Compound; Space group; Method; Result
Cu3Ni3Pd2; P4mm; r²SCAN; "maximum magnetic moment on an individual atom 0.87 μ_B; spontaneous magnetization 0.00 T; Fermi-level spin polarization magnitude 0.00 %; magnetic energy difference ΔE = E_other − E_FM (lowest-energy other order) -5 meV per magnetic atom"
CoLi5O4; Aea2; r2SCAN+U; "maximum magnetic moment on an individual atom 2.83 μ_B; spontaneous magnetization 0.00 T; magnetic energy difference ΔE = E_other − E_FM (lowest-energy other order) -2 meV per magnetic atom"